Calculated properties

monoclinic hafnium oxide [P2_1/c, monoclinic], Si–N complex (Si_Hf–N_i), charge +3, C1 symmetry, atom: the defect's Si, with 4 O and 1 N as neighbours | r²SCAN | single-atom (Einstein) wavenumber (stiffest axis, with all other atoms held) 626 cm-1 | single-atom (Einstein) wavenumber (middle axis, with all other atoms held) 525 cm-1 | single-atom (Einstein) wavenumber (softest axis, with all other atoms held) 497 cm-1
Ru(0001) (clean), band of the antisymmetric C-H stretch of CH3 bonded to Ru and Si (2 modes per cell) at the reacting site before the step Cl* + SiMe3* → SiMe3Cl (earlier: SiMe3Cl dissociates at its bond to Cl), slab model with a cell area of 1.0 nm² | r2SCAN+rVV10 (remark: not checked against measurements) | infrared intensity (per cell, field normal to the surface) 0.3 km/mol
F-containing a-SiO2 with 2.8 HF/nm² adsorbed (rearranged structure), removal of one surface atom as SiF4(g), in-plane supercell area: 1.45 nm2 | HSE06//r2SCAN+rVV10 (remark: not checked against measurements; a rebuilt layer, which a real surface needn't reach; an upper bound; one patch of a glass that a learned potential made) | removal energy (at the easiest site found, with any ligands taken from the surface) 1.26 eV
Ru segregant at the coincidence interface between Mo(110) and β-Si3N4(0001), areal solute density 1/1.05 nm⁻², commensurate 15:2 surface cells, θ = 19.5°, ε(Si3N4) = 3.6%, 1.5% | r²SCAN (remark: this method missed its lab check; an idealized interface, with no sites tried inside the Si3N4; the fracture surfaces are metastable; includes a transfer of charge that parted faces wouldn't have) | Rice-Wang change in the work of separation per solute atom (negative if embrittling) (solute on the Si3N4 fracture surface) 1.40 eV | change in the work of separation per area (solute on the Si3N4 fracture surface) 0.21 J/m²
N on O's site in amorphous InGaZnO4 (cooled at 3 K/ps), at an O site originally bonded to Zn at 1.98 Å, In at 2.15 Å, In at 2.17 Å, In at 2.19 Å | HISS (remark: a learned potential made the glass; not checked against measurements, and a related check on crystals missed; one site in one model) | reaction energy of filling the O vacancy (negative if favourable) (from ½N2, charge 0 when empty and -1 when filled, Fermi level at the conduction band minimum) -0.37 eV | reaction energy of filling the O vacancy (negative if favourable) (from ½N2, charge +2 when empty and -1 when filled, Fermi level at the conduction band minimum) -0.44 eV
SiO2 on Si(001), model 4, Si dangling bond (backed by three Si, a centre of the Pb family) near the interface, 1.3 Å into the Si from interface 1, total charge 0, reaction: Si• + H2 → Si-H + H | HSE06 (remark: one path at one site in one model; the released atom ends up bonded, not free; this method missed its lab check) | energy of the initial state relative to the neutral dangling bond alone and H2 in the gas 0.45 eV | energy of the transition state relative to the neutral dangling bond alone and H2 in the gas 1.04 eV | energy of the final state relative to the neutral dangling bond alone and H2 in the gas 0.60 eV | reaction energy from separated reactants to separated products 1.10 eV
electron-impact ion-pair formation from gas-phase SCl3 giving SCl2⁺ and Cl⁻ | CCSD(T)//ωB97X-D3(BJ) (remark: not checked against measurements) | thermochemical threshold energy at 0 K 6.57 eV
2-atom Co cluster on CH3-terminated Si(111), with one CH3 per top-layer Si atom, minimum-energy configuration found, non-reacted with the surface | HSE06+D3(BJ)//r2SCAN+rVV10 (remark: the same calculation in r2SCAN+rVV10 missed its lab check; an atom lies within the surface; may include a change of the surface itself; a much lower form may have been missed; the flat form isn't level) | binding energy per atom against isolated adatoms (positive if bound) 0.34 eV | energy to detach one atom as an isolated adatom 0.68 eV
amorphous Si3N4 with 4.3 NH2 and 4.3 NH per nm², bis(ethylcyclopentadienyl)ruthenium adsorbed on a full inhibitor layer of 1,2,4-triazole (bound by triazole + NH2* → C2H2N3* + NH3; 3.4 per nm²), less one molecule per cell,, 1.16 nm² cell | rev-vdW-DF2//r2SCAN+rVV10 (remark: not checked against measurements; one patch of a glass that a learned potential made; the slab has a lower form) | molecular adsorption energy (negative if bound) -0.96 eV
wurtzite AlN doped with La (16.7% of all cation sites), with the dopants filling adjacent c-planes in sequence, σ = 0, Al40La8N48 supercell | HSE06 | longitudinal sound speed along c at open circuit 8.39 km/s
the reaction Rh(Cp)* → Rh* + (Cp)* on Rh(111) | RPBE//rev-vdW-DF2 (remark: this method puts whole depositions too far uphill) | reaction energy (each species adsorbed separately) 0.69 eV
Ti-alloyed polar Pca2₁ HfO2 with Ti on 6.25% of cation sites, (111) layer under equibiaxial strain of -1%, one Hf30Ti2O64 special quasi-random cell, domain-wall-free polarization reversal through the tetragonal phase | r²SCAN (remark: not checked against measurements; the tetragonal structure is distorted) | switching barrier 68.2 meV per formula unit | energy of the reversed state relative to the start, with the dopants left in place 0.1 meV per formula unit | spontaneous polarization (half the charge switched along c) 54.1 μC/cm²
gaseous CHClI2⁻, doublet, in loosely held pieces, anion of: chlorodiiodomethane | ωB97X-D3(BJ) | Hirshfeld spin population on the H atom 0.04 | Hirshfeld spin population on the Cl atom 0.16 | lowest Hirshfeld spin population on one I atom 0.00 | highest Hirshfeld spin population on one I atom 0.13
Ga at the fcc Al Σ9 (221)[1-10] symmetric tilt GB, one solute per 0.96 nm² of boundary area | RPBE (remark: only its sign in r2SCAN was checked against measurements) | Rice-Wang change in the work of separation per solute atom (negative if embrittling) (solute at its most stable site on either fracture surface) -0.28 eV
gaseous [ZnHMe]2 | PBE0-D3(BJ) | shortest Zn-H distance (centre to ligand) 1.733 Å | longest Zn-H distance (centre to ligand) 1.755 Å | Zn-C distance (centre to ligand) 1.932 Å | intrinsic atomic orbital charge on the central Zn 1.21 e | Bader charge on the central Zn 0.82 e | distance between the two central atoms 2.435 Å
clean MgO(100), etch step *Mg + *OH + HBr(g) → *Mg-Br + H2O(g) (HBr turning OH into H2O; once the site has reacted with 1 HBr), lateral cell size: 1.41 nm² | r2SCAN+rVV10 | highest occupied level of the slab (before the step, relative to vacuum) -6.17 eV | lowest unoccupied level of the slab (before the step, relative to vacuum) -2.29 eV | change in the cell's outward dipole (at the transition state, from the surface before the step) -0.40 e Å
amorphous indium-zinc oxide (1:3 In:Zn), Zn atom (neighbours O at 1.97, 2.02 and 2.07 Å; H at 1.61 Å; nearest metal Zn at 2.90 Å; 1.61 Å from the defect) at interstitial H (charge -1; as H on metal; nearest metals Zn at 1.6 Å, Zn at 1.9 Å, In at 2.9 Å, Zn at 3.0 Å and Zn at 3.0 Å) | r2SCAN ΔSCF (remark: not checked against measurements; a learned potential made the glass; usually not the lowest form at this charge; without the cell's charged background, about 0.2 eV higher per unit of positive charge) | core-level Zn 2p binding-energy shift (relative to its element's mean in the defect-free film) 0.31 eV
GaN (wurtzite), B content 8.33% of cation sites, single-domain (0001) epitaxial film, -1% biaxial strain, alloy modeled by one Ga44B4N48 SQS | PBEsol (remark: not checked against measurements) | piezoelectric constant e33 0.47 C/m² | piezoelectric constant e31 -0.50 C/m² | piezoelectric constant e15 -0.32 C/m² | piezoelectric constant e31,f of a clamped film -0.61 C/m²
single Ru adatom on Ni-substituted Cu(111) (Ni in 1/4 of the top layer) | RPBE (remark: the same calculation in r2SCAN+rVV10 missed its lab check on metal adatoms; the added element's arrangement is assumed) | adsorption energy from the free atom (negative if bound) -3.181 eV
vacant O site near the boundary between non-crystalline HfO2 and non-crystalline InGaZnO4, 0.5 Å into the amorphous InGaZnO4 from interface 2, total charge 0, reaction: the O vacancy + H2 → 2 H on its cations | RPBE (remark: one path at one site in one model; the H2 is bound to the site; not checked against measurements) | energy of the transition state relative to the neutral site alone and H2 in the gas 1.76 eV | energy of the final state relative to the neutral site alone and H2 in the gas 1.36 eV
aniline adsorbed on bare NiAl(110), coverage 1.08 per nm², intact | r2SCAN+rVV10 | deformation energy of the surface 0.07 eV | deformation energy of the adsorbate 0.04 eV | interaction energy of the deformed adsorbate and surface -1.21 eV | nonlocal dispersion term of the adsorption energy -0.43 eV
amorphous gallium-zinc oxide (5:1 Ga:Zn), O atom (bonded to 3 Ga at 1.81 to 2.01 Å), quenched structure 1, no defects | r2SCAN with semicore states (remark: such values missed their lab check; a learned potential made the glass) | quadrupole coupling C_Q of ¹⁷O 5.77 MHz
Ge-doped antipolar orthorhombic Pbca Hf0.5Zr0.5O2 with 6.25% of the cation sites occupied by Ge, polar-phase (001) in-plane lattice, ε∥ = -3%, this phase in its lowest-energy epitaxial orientation, single quasirandom Hf15Zr15Ge2O64 supercell | PBEsol (remark: not checked against measurements) | energy relative to the polar Pca21 film -51.3 meV per formula unit
chd adsorbed on Si-terminated C54-TiSi2(111), chd: 1,3-cyclohexadiene | rev-vdW-DF2 | shortest bond from adsorbate C to surface Si 1.93 Å | longest C-C bond length within the adsorbate 1.55 Å
layered hexagonal (held flat) GaN with La on 8.33% of the cation sites, clamped to the wurtzite phase's (0001) plane at +1% biaxial strain, one quasi-random Ga44La4N48 cell | HSE06 on r2SCAN+rVV10 geometries (remark: not checked against measurements) | energy relative to the wurtzite film 468.3 meV per formula unit
Si adatom on PdSi(100) (MnP prototype, Si-terminated), ideal bulk termination | RPBE (remark: not checked against measurements; another, rearranged cut of this plane is lower; this ideal face wouldn't be stable in equilibrium) | effective formation energy (against the bulk, stoichiometric crystal at 300 °C) -0.70 eV
bare Mo(110) slab, reaction Mo(PhEt)2 → C16H19Mo* + H* (by C-H scission; Mo(PhEt)2 = bis(ethylbenzene)molybdenum) at a full inhibitor layer of butanethiol (bound by BuSH → C4H9S* + ½ H2; 5.9 per nm²), less one molecule per cell,, cell footprint 1.54 nm², gas pressure set to 10 Pa | transition-state theory on r2SCAN+rVV10 (remark: not checked against measurements; a structure isn't fully relaxed; an unconfirmed saddle; with estimated vibrations) | log10 of the reaction probability per collision (250 °C) -15.1
MnP-structured PtSi(010) on both sides of 7.5 Cl atoms per square nanometre, bottom-to-top order, close-packed directions parallel | PBEsol + Landauer transport (remark: the same calculation in r2SCAN missed its lab check on sharp joins of pure metals; an idealized interface; a lower structure may exist) | specific resistance 11.2 fΩ m² | mean electron reflection probability 82.9 % | Landauer conductance per area 0.07411 ×10¹⁵ S/m²
amorphous-phase Ga2O3, Ga atom (bonded to 4 O at 1.82 to 1.86 Å), quenched structure 4, no defects | r2SCAN with semicore states (remark: such values missed their lab check; a learned potential made the glass) | quadrupole coupling C_Q of ⁷¹Ga -7.0 MHz
TaN [P-62m], O trapped at a vacancy of Ta, the lowest of the inequivalent Ta sites, O next to 3 Ta and 6 N | PBEsol on rescaled r2SCAN geometries (remark: not checked against measurements) | binding energy of interstitial O to the vacancy (positive if they attract, without zero-point energy) 0.25 eV | binding energy of interstitial O to the vacancy (positive if they attract, with zero-point energy from r2SCAN) 0.26 eV
gaseous Hf(OMe)4, name: tetramethoxohafnium | ωB97X-D3(BJ) | Hirshfeld charge on the Hf atom 0.88 e | Hirshfeld charge on each methoxo ligand -0.22 e
B-for-S substitution in a freestanding 1T-phase HfS2 monolayer | r2SCAN+rVV10 (remark: depends on the cell's size; one charge is never the lowest in HSE06 (negative U); such values missed their lab check) | transition level above valence band (0/-1) 1.75 eV | transition level below conduction band (0/-1) -0.12 eV | transition level relative to the vacuum level (0/-1) -4.96 eV